Computed values

Formula, Case, Theory, Remark, Result
the reaction dmpd* → CH3C(CH)CHC(CH2)CH3* + H* on Ru(0001), "dmpd: 2,4-dimethylpentadienyl", harmonic transition-state theory on r2SCAN+rVV10//rev-vdW-DF2, the same calculation in rev-vdW-DF2 missed its lab check on barriers, lg(k_fwd/s⁻¹) at 200 °C 11.1; lg(k_fwd/s⁻¹) at 300 °C 11.5; lg(k_fwd/s⁻¹) at 400 °C 11.7; base-10 logarithm of the per-site reverse rate constant in s⁻¹ at 300 °C and unit coverages 7.0
the reaction CHCCH* + O* → CHCC* + OH* on Mo(321), -, harmonic transition-state theory on r2SCAN+rVV10//rev-vdW-DF2, the same calculation in rev-vdW-DF2 missed its lab check on barriers, "log10 of the forward rate constant in s⁻¹ at 200 °C, per site at unit coverages -1.1; log10 of the forward rate constant in s⁻¹ at 300 °C, per site at unit coverages 1.4; log10 of the forward rate constant in s⁻¹ at 400 °C, per site at unit coverages 3.1; base-10 logarithm of the per-site reverse rate constant in s⁻¹ at 300 °C and unit coverages 3.5"
the reaction Rh(cod)(Cp)* → Rh(cyclo[CCHCHCHCH])(cod)* + H* on Rh(111) precovered with 1.3 (Cp) per nm², "1.57 nm² cell, cod: 1,5-cyclooctadiene", harmonic transition-state theory on optB88-vdW//rev-vdW-DF2, "the same calculation in rev-vdW-DF2 missed its lab check on clean surfaces' barriers; may be too fast, as any rise to the separated fragments isn't counted", lg(k_fwd/s⁻¹) at 200 °C 12.1; lg(k_fwd/s⁻¹) at 300 °C 12.2; lg(k_fwd/s⁻¹) at 400 °C 12.3